Computed values

crystal; symmetry; case; method; remark; result
Li₄BaMgSi₂; Pmm2; (100) in-plane biaxial strain of -2.4%; LDA; -; "energy relative to the unstrained structure 5.423 meV/atom; direction-averaged in-plane stress σip (positive for tension) -1.944 GPa"
Pd₄Au₃Ag₂Sn₃; P-3m1; (11-20) in-plane biaxial strain of +2.4%; PET-OMat-S (machine-learned potential); -; "energy relative to the unstrained structure 7.005 meV/atom; direction-averaged in-plane stress σip (positive for tension) 2.386 GPa"
BaSrRu₂O₆; Imm2; [001]–[100] shear strain: +6.75%; PET-OMat-S (machine-learned potential); -; "energy relative to the unstrained structure 10.09 meV/atom; tangential stress 4.191 GPa"
KCaCO₃F; P-6m2; (0001) in-plane biaxial strain of -1%; GGA-PBE; -; "energy relative to the unstrained structure 1.379 meV/atom; direction-averaged in-plane stress σip (positive for tension) -1.185 GPa"
MnFePt₂; Pmmm; uniaxial strain ∥ [010]: -1.6%; MACE-MPA-0 (machine-learned potential); -; "energy relative to the unstrained structure 0.752 meV/atom; applied uniaxial stress (σ > 0 for tension) -1.252 GPa"
GaInAsBi; P3m1; (11-20) in-plane biaxial strain of +1%; LDA; -; "energy relative to the unstrained structure 1.695 meV/atom; direction-averaged in-plane stress σip (positive for tension) 1.027 GPa"
tetragonal BaTiO₃; P4mm; uniaxial strain ∥ [100]: -1%; r²SCAN; -; "energy relative to the unstrained structure 0.912 meV/atom; applied uniaxial stress (σ > 0 for tension) -2.250 GPa"
Ti₂GeSi₃; C222; uniaxial strain ∥ [001]: +0.75%; r²SCAN; -; "energy relative to the unstrained structure 0.876 meV/atom; applied uniaxial stress (σ > 0 for tension) 2.743 GPa"
AlBN₂; P3m1; (0001) in-plane biaxial strain of -3.6%; LAK; -; "energy relative to the unstrained structure 43.03 meV/atom; direction-averaged in-plane stress σip (positive for tension) -24.48 GPa"
Cu₁₂Sn₂SiGe; Fmm2; (010) in-plane biaxial strain of -2%; GGA-PBE; doubtful; energy relative to the unstrained structure 5.389 meV/atom
TiNb₂TaC₄; P2/m; (100) biaxial strain, ε∥ = +2.4%, ε⊥ = 0; PET-OMat-S (machine-learned potential); -; "energy relative to the unstrained structure 25.08 meV/atom; direction-averaged in-plane stress σip (positive for tension) 14.47 GPa"
monoclinic NaOH; P2₁/m; (001) in-plane biaxial strain of -1%; PET-MAD-S 1.6 (machine-learned potential); -; "energy relative to the unstrained structure 0.731 meV/atom; direction-averaged in-plane stress σip (positive for tension) -1.181 GPa"
Ga₃Al₂As₄Sb; R3m; (0001) in-plane biaxial strain of +0.8%; GFN1-xTB (tight binding); -; "energy relative to the unstrained structure 1.100 meV/atom; direction-averaged in-plane stress σip (positive for tension) 0.920 GPa"
Ag₂InSn; Cmmm; (010) in-plane biaxial strain of -1%; PET-MAD-S 1.6 (machine-learned potential); -; "energy relative to the unstrained structure 1.519 meV/atom; direction-averaged in-plane stress σip (positive for tension) -1.150 GPa"
cubic Y2O3; Ia-3; -3% biaxial strain in the (001) plane, other dimensions held; PET-OMAD-S (machine-learned potential); -; "energy relative to the unstrained structure 28.06 meV/atom; direction-averaged in-plane stress σip (positive for tension) -10.89 GPa"
FeB-type TiSi; -; uniaxial strain ∥ [010]: -0.5%; PET-OMat-S (machine-learned potential); -; "energy relative to the unstrained structure 0.242 meV/atom; applied uniaxial stress (σ > 0 for tension) -0.982 GPa"